Simulation summary

cubic CaS(100) on a tetragonal SrS2(001) substrate, coincidence cell 2 by r²SCAN+rVV10 => work of separation 0.432 J/m², shortest distance across 2.99 Å, interface dipole -0.0208 eV
tetragonal Ca4P2O(001) on an orthorhombic Rb2P3(011) substrate by r²SCAN+rVV10 => work of separation 0.490 J/m², shortest distance across 2.31 Å, interface dipole 0.715 eV
tetragonal Sn(110) on a cubic PaAs(100) substrate, coincidence cell 2 by r²SCAN+rVV10 => work of separation 1.40 J/m², shortest distance across 3.14 Å, contact potential 1.25 eV
Fm-3m Pt(100) on I41/amd Mg2NF(001) by r²SCAN+rVV10 (remark: this method failed a lab check: work of separation) => work of separation 2.11 J/m²
hexagonal PdTe(10-11) on a hexagonal CdSe(10-10) substrate by r²SCAN+rVV10 (remark: this method failed a lab check: work of separation) => work of separation 0.596 J/m²
monoclinic PrNbO4(110) on a cubic CaF2(111) substrate, coincidence cell 2 by r²SCAN+rVV10 => work of separation 0.721 J/m², shortest distance across 2.41 Å, interface dipole -0.734 eV
tetragonal Mo5Si3(110) on an orthorhombic Ba2ZnSb2(010) substrate by r²SCAN+rVV10 (remark: this method failed a lab check: work of separation) => work of separation 1.42 J/m²
cubic Mo3Ga(110) on a rhombohedral AlF3(11-20) substrate, coincidence cell 3 by r²SCAN+rVV10 (remark: this method failed a lab check: work of separation) => work of separation 0.860 J/m²
tetragonal CuAlSe2(110) on a cubic YPtSb(110) substrate, coincidence cell 2 by r²SCAN+rVV10 => work of separation 0.895 J/m², shortest distance across 2.47 Å, interface dipole 1.16 eV
Im-3m K(111) on Pmn21 Cu3PSe4(010) by r²SCAN+rVV10 (remark: this method failed a lab check: work of separation) => work of separation 1.30 J/m²
tetragonal SnO2(100) on an orthorhombic Ta3N5(001) substrate by r²SCAN+rVV10 => work of separation 1.05 J/m², shortest distance across 2.06 Å, interface dipole 0.857 eV
cubic PbTe(110) on a monoclinic Y2SiO5(20-1) substrate, coincidence cell 4 by r²SCAN+rVV10 => work of separation 0.741 J/m², shortest distance across 2.33 Å, interface dipole 0.787 eV
TiSi2(010) [Fddd] on a cubic Co(111) substrate by r²SCAN+rVV10 => work of separation 4.01 J/m², shortest distance across 2.33 Å, contact potential -0.578 eV
cubic TiN(100) on a tetragonal SrAu2O4(101) substrate by r²SCAN+rVV10 (remark: this method failed a lab check: work of separation) => work of separation 2.85 J/m²
P63/mmc Zr(10-11) on Fm-3m SrS(100) by r²SCAN+rVV10 (remark: this method failed a lab check: work of separation) => work of separation 1.19 J/m²
SnSe(111) [Cmcm] on a hexagonal MoSe2(0001) substrate, coincidence cell 2 by r²SCAN+rVV10 => work of separation 0.389 J/m², shortest distance across 3.23 Å